the aqueous cleavage of the Si-O bond of SiH2(OH)-OSiH3 (a cluster model of hydrogen silsesquioxane) by acid hydrolysis with H3O⁺ (3 further explicit waters, etchant at 1 mol/L, associative path) was studied in ωB97M-V/SMD//B3LYP-D4 (remark: this method missed its lab check; probably too high, as the hydronium must stay beside the bond), where its reactant complex (RC) electronic energy relative to infinitely separated reactants equals -30.4 kJ/mol, its TS1 electronic energy relative to infinitely separated reactants (Si-O bond forming, H transferring) equals 14.0 kJ/mol, its adduct-intermediate electronic energy measured from the reactants at infinite separation equals 13.7 kJ/mol, its E_elec(TS2, Si–O breaking and H transfer) − E_elec(separated reactants) equals 18.3 kJ/mol and its electronic energy of the exit-channel complex relative to the separated-reactant asymptote equals -17.9 kJ/mol. Within r²SCAN-D4//ωB97X-D3(BJ), the gas-phase dissociation AlH(tBu) → Al(tBu) + H (remark: not checked against measurements) is found to have a bond dissociation energy at 0 K of 2.23 eV.